Calculated properties

According to r²SCAN, IrRb$_{3}$F$_{7}$ [Cm] has an E$_{form}$ of -2.5 eV/atom.